Calculated properties

Compound & Case & Method & Remark & XPS chemical shift of Ru 3d5/2 from the substrate component [eV] & Ru 3d5/2 CLS in the initial-state approximation, relative to the substrate peak [eV] & Final-state relaxation term in BE(Ru 3d5/2) − BE(substrate Ru 3d5/2) [eV] \\
\hline
pristine RuAl(110) & surface Ru atom (bonded to 6 Al and 4 Ru, and to O of the adsorbate; 0.1 Å above the adsorbate-free surface's top heavy atom) beside intact adsorbed CO2, coverage 1.00 per nm² & r2SCAN ΔSCF on r2SCAN+rVV10 geometries & its lab check passed, but had no case like this & 0.20 & 0.34 & -0.14 \\